zinc-blende GaP in F-43m, Pt on Ga's site, net spin 0 μB at charge -1 and 1 μB at charge -2 | HSE06 (remark: the spin is unsure; a lower electronic state was found; such energies were too low in their lab check) | vertical emission energy for radiative electron capture at charge state -1 0.54 eV | E_opt (vertical), electron photoionization to the conduction band from charge -2 1.06 eV | vertical emission energy for radiative hole capture at charge state -2 1.20 eV | vertical optical ionization energy, hole to the valence band, initial charge state -1 1.72 eV
4H-carborundum, Sc at the Si position paired with vanadium at the Si position, Si_k–Si_k site pair, M(q = 0) = 0 μ_B, M(q = -1) = 1 μ_B, with the q = 0 state metastable | DD-r²SCAN (remark: such values missed their lab check) | vertical emission energy for radiative electron capture at charge state 0 1.43 eV | E_opt (vertical), electron photoionization to the conduction band from charge -1 2.15 eV | vertical emission energy for radiative hole capture at charge state -1 1.35 eV | vertical optical ionization energy, hole to the valence band, initial charge state 0 2.07 eV
HfZrO4 (hafnium zirconate) in Pc, Sc_Hf-Va_O complex, O site, 2 Hf + 1 Zr neighbours at a mean 2.11 Å, net moment 1 μB at charge +2 and 0 μB at charge +1 | HSE06 (remark: such energies were too low in their lab check) | vertical emission energy for radiative electron capture at charge state +2 3.85 eV
zinc-blende SiGe, P_Ge-Va_Ge complex, alloy with ordered site occupancy, spin-only moment 0 μ_B at charge state +1, 1 μ_B at charge state 0, higher-energy metastable configuration at charge state 0 | r2SCAN (remark: the same atoms are lower as another defect; such energies were too low in their lab check) | vertical emission energy for radiative electron capture at charge state +1 0.65 eV | vertical optical ionization energy, hole to the valence band, initial charge state +1 0.12 eV
cubic yttrium sesquioxide, Bi_Y, on Y bonded to 6 O at 2.28 Å on average, magnetization 1 μB per cell at charge -1 and 0 μB per cell at charge -2, not the lowest-energy form at charge -1 | DD-r²SCAN (remark: one charge is never the lowest (negative U); such values missed their lab check) | vertical emission energy for radiative electron capture at charge state -1 0.43 eV | E_opt (vertical), electron photoionization to the conduction band from charge -2 2.81 eV
GaAs (gallium monoarsenide), Cu_Ga-H_i complex, total spin moment of 1 μB in the 0 charge state and 0 μB in the -1 charge state | HISS (remark: such values missed their lab check) | vertical emission energy for radiative electron capture at charge state 0 1.37 eV | vertical optical ionization energy, hole to the valence band, initial charge state 0 0.35 eV
alpha-quartz silicon(IV) oxide in P3_221, As_Si-Zr_Si complex, total spin moment of 1 μB in the 0 charge state and 0 μB in the -1 charge state | HSE06 (remark: one charge is never the lowest (negative U); such energies were too low in their lab check) | vertical emission energy for radiative electron capture at charge state 0 2.02 eV | E_opt (vertical), electron photoionization to the conduction band from charge -1 5.87 eV | vertical emission energy for radiative hole capture at charge state -1 1.95 eV | vertical optical ionization energy, hole to the valence band, initial charge state 0 5.81 eV
α-aluminum(III) oxide, As_Al, total spin moment of 0 μB in the +2 charge state and 1 μB in the +1 charge state | DD-r²SCAN (remark: one charge is never the lowest (negative U); such values missed their lab check) | vertical emission energy for radiative electron capture at charge state +2 2.59 eV | E_opt (vertical), electron photoionization to the conduction band from charge +1 7.09 eV | vertical emission energy for radiative hole capture at charge state +1 3.06 eV | vertical optical ionization energy, hole to the valence band, initial charge state +2 7.56 eV
zircon-type ZrSiO4, Va_Si, total magnetic moment 1 μB for q = -1 and 0 μB for q = -2, metastable configuration at q = -2 | DD-r²SCAN (remark: one charge is never the lowest (negative U); such values missed their lab check) | vertical emission energy for radiative electron capture at charge state -1 1.38 eV | E_opt (vertical), electron photoionization to the conduction band from charge -2 5.52 eV | vertical emission energy for radiative hole capture at charge state -2 2.16 eV | vertical optical ionization energy, hole to the valence band, initial charge state -1 6.30 eV
HfO2 in Pca21, N on O's site, on the O site with 3 Hf neighbours at a mean 2.10 Å, net spin 1 μB at charge +2 and 0 μB at charge +1, in a metastable form at charge +1 | DD-r²SCAN (remark: such values missed their lab check) | vertical emission energy for radiative electron capture at charge state +2 3.06 eV | E_opt (vertical), electron photoionization to the conduction band from charge +1 5.63 eV | vertical emission energy for radiative hole capture at charge state +1 1.25 eV | vertical optical ionization energy, hole to the valence band, initial charge state +2 3.81 eV
GaN (gallium mononitride), Fe_Ga-Va_N complex, total magnetic moment 5 μB for q = +3 and 4 μB for q = +2, metastable configuration at q = +2 | DD-r²SCAN (remark: such values missed their lab check) | vertical emission energy for radiative electron capture at charge state +3 2.08 eV | vertical optical ionization energy, hole to the valence band, initial charge state +3 1.61 eV
Si (elemental silicon), Ga_Si-Mn_i complex, total spin moment of 5 μB in the +1 charge state and 4 μB in the 0 charge state | HISS (remark: such values missed their lab check) | vertical emission energy for radiative electron capture at charge state +1 0.18 eV | E_opt (vertical), electron photoionization to the conduction band from charge 0 0.36 eV | vertical emission energy for radiative hole capture at charge state 0 1.06 eV | vertical optical ionization energy, hole to the valence band, initial charge state +1 1.25 eV
rhombohedral lanthanum aluminium oxide, Va_Al, total spin moment of 3 μB in the +2 charge state and 2 μB in the +1 charge state | DD-r²SCAN (remark: the same atoms are lower as another defect; the spin is unsure; such values missed their lab check) | vertical emission energy for radiative electron capture at charge state +2 3.63 eV | vertical optical ionization energy, hole to the valence band, initial charge state +2 2.61 eV
β-Ga2O3 in C2/m, S on O's site next to a vacancy of Ga, on the Ga site with 4 O neighbours at a mean 1.84 Å and the O site with 3 Ga neighbours at a mean 1.87 Å, net spin 0 μB at charge +3 and 1 μB at charge +2 | r2SCAN (remark: it has rearranged away from the named sites; the same atoms are lower as another defect; one charge is never the lowest (negative U); the host also self-traps holes; such energies were too low in their lab check) | vertical emission energy for radiative hole capture at charge state +2 0.86 eV
bixbyite In2O3 in Ia-3, Ti on In's site next to a vacancy of In, on the In site with 6 O neighbours at a mean 2.18 Å and the In site with 6 O neighbours at a mean 2.19 Å, net spin 2 μB at charge +2 and 1 μB at charge +1 | DD-r²SCAN (remark: the same atoms are lower as another defect; the host also self-traps holes; such values missed their lab check) | vertical emission energy for radiative hole capture at charge state +1 0.07 eV | vertical optical ionization energy, hole to the valence band, initial charge state +2 2.29 eV
rutile tin(IV) oxide in P4_2/mnm, vanadium at the Sn position, total spin moment of 1 μB in the +2 charge state and 0 μB in the +1 charge state | DD-r²SCAN (remark: such values missed their lab check) | vertical emission energy for radiative electron capture at charge state +2 1.79 eV | vertical optical ionization energy, hole to the valence band, initial charge state +2 2.19 eV
cubic BAs in F-43m, Cr on B's site, net spin 3 μB at charge 0 and 4 μB at charge -1 | HISS (remark: such values missed their lab check) | vertical emission energy for radiative electron capture at charge state 0 0.80 eV | E_opt (vertical), electron photoionization to the conduction band from charge -1 1.14 eV | vertical emission energy for radiative hole capture at charge state -1 1.01 eV | vertical optical ionization energy, hole to the valence band, initial charge state 0 1.35 eV
ZnSe (zinc monoselenide), Ti_Zn, total spin moment of 0 μB in the +2 charge state and 1 μB in the +1 charge state | HISS (remark: such values missed their lab check) | vertical emission energy for radiative electron capture at charge state +2 2.31 eV | vertical optical ionization energy, hole to the valence band, initial charge state +2 0.55 eV
monoclinic zirconium(IV) oxide in P2_1/c, O_i, total spin moment of 1 μB in the -1 charge state and 0 μB in the -2 charge state | r2SCAN (remark: one charge is never the lowest (negative U); such energies were too low in their lab check) | vertical emission energy for radiative electron capture at charge state -1 1.13 eV
ZnO (zinc monoxide), Cu_Zn-Va_O complex, total spin moment of 1 μB in the +2 charge state and 0 μB in the +1 charge state | r2SCAN (remark: such energies were too low in their lab check) | vertical emission energy for radiative electron capture at charge state +2 0.06 eV | vertical optical ionization energy, hole to the valence band, initial charge state +2 1.20 eV
InP (indium monophosphide), In_P, total spin moment of 3 μB in the +1 charge state and 2 μB in the 0 charge state | DD-r²SCAN (remark: such values missed their lab check) | vertical emission energy for radiative electron capture at charge state +1 0.51 eV | E_opt (vertical), electron photoionization to the conduction band from charge 0 1.03 eV | vertical emission energy for radiative hole capture at charge state 0 0.45 eV | vertical optical ionization energy, hole to the valence band, initial charge state +1 0.97 eV
A-type lanthanum sesquioxide, Cu_La, total spin moment of 2 μB in the +2 charge state and 1 μB in the +1 charge state | r2SCAN (remark: it has rearranged away from the named sites; the same atoms are lower as another defect; one charge would lose its carrier to a band; such energies were too low in their lab check) | vertical emission energy for radiative electron capture at charge state +2 3.80 eV
diamond (carbon), Ir_C, total spin moment of 1 μB in the 0 charge state and 0 μB in the -1 charge state | DD-r²SCAN (remark: such values missed their lab check) | vertical emission energy for radiative electron capture at charge state 0 0.81 eV | E_opt (vertical), electron photoionization to the conduction band from charge -1 1.29 eV | vertical emission energy for radiative hole capture at charge state -1 4.29 eV | vertical optical ionization energy, hole to the valence band, initial charge state 0 4.78 eV
AlN (aluminium nitride), Va_Al-Va_N complex, total spin moment of 0 μB in the 0 charge state and 1 μB in the -1 charge state | HISS (remark: a lower electronic state was found; such values missed their lab check) | vertical emission energy for radiative electron capture at charge state 0 2.21 eV | E_opt (vertical), electron photoionization to the conduction band from charge -1 5.13 eV | vertical emission energy for radiative hole capture at charge state -1 1.49 eV | vertical optical ionization energy, hole to the valence band, initial charge state 0 4.41 eV
AlAs (aluminium arsenide), Al_As, total spin moment of 3 μB in the +1 charge state and 2 μB in the 0 charge state | DD-r²SCAN (remark: such values missed their lab check) | vertical emission energy for radiative electron capture at charge state +1 1.19 eV | E_opt (vertical), electron photoionization to the conduction band from charge 0 1.80 eV | vertical emission energy for radiative hole capture at charge state 0 0.55 eV | vertical optical ionization energy, hole to the valence band, initial charge state +1 1.15 eV
antiferrodistortive strontium titanium trioxide, Pd_Ti, total spin moment of 1 μB in the -1 charge state and 2 μB in the -2 charge state | DD-r²SCAN (remark: depends on the cell's size; may include a distortion of the host itself; such values missed their lab check) | vertical emission energy for radiative electron capture at charge state -1 0.16 eV | E_opt (vertical), electron photoionization to the conduction band from charge -2 2.57 eV | vertical emission energy for radiative hole capture at charge state -2 1.18 eV | vertical optical ionization energy, hole to the valence band, initial charge state -1 3.59 eV
anatase TiO2 in I41/amd, vanadium (V, which isn't a vacancy) on Ti's site, net spin 1 μB at charge 0 and 2 μB at charge -1 | DD-r²SCAN (remark: the host also self-traps holes; such values missed their lab check) | vertical emission energy for radiative hole capture at charge state -1 2.07 eV
InGaZnO4 (indium gallium zinc oxide) in P2/m, N_O-Sn_Ga complex, cation-ordered structure, O site coordinated by 2 Ga + 2 Zn (mean distance 2.03 Å), total magnetic moment 1 μB for q = +3 and 0 μB for q = +2 | HSE06 (remark: one charge is never the lowest (negative U); the pair isn't bound at some charges; such energies were too low in their lab check) | vertical emission energy for radiative electron capture at charge state +3 1.01 eV | vertical optical ionization energy, hole to the valence band, initial charge state +3 2.01 eV
rutile GeO2 in P42/mnm, Cd on Ge's site, net spin 2 μB at charge 0 and 1 μB at charge -1 | DD-r²SCAN (remark: such values missed their lab check) | vertical emission energy for radiative electron capture at charge state 0 3.03 eV | E_opt (vertical), electron photoionization to the conduction band from charge -1 4.50 eV | vertical emission energy for radiative hole capture at charge state -1 0.50 eV | vertical optical ionization energy, hole to the valence band, initial charge state 0 1.97 eV
β-trisilicon tetranitride, Al_Si-Si_N complex, on N bonded to 3 Si at 1.74 Å on average, magnetization 0 μB per cell at charge 0 and 1 μB per cell at charge -1, not the lowest-energy form at charge 0 | r2SCAN (remark: one charge is never the lowest (negative U); the pair isn't bound at some charges; such energies were too low in their lab check) | vertical emission energy for radiative electron capture at charge state 0 1.34 eV | E_opt (vertical), electron photoionization to the conduction band from charge -1 3.73 eV | vertical emission energy for radiative hole capture at charge state -1 1.26 eV | vertical optical ionization energy, hole to the valence band, initial charge state 0 3.64 eV
cubic Sc2O3 in Ia-3, N on O's site, net spin 1 μB at charge 0 and 0 μB at charge -1 | DD-r²SCAN (remark: such values missed their lab check) | vertical emission energy for radiative electron capture at charge state 0 2.64 eV | E_opt (vertical), electron photoionization to the conduction band from charge -1 5.05 eV | vertical emission energy for radiative hole capture at charge state -1 1.66 eV | vertical optical ionization energy, hole to the valence band, initial charge state 0 4.08 eV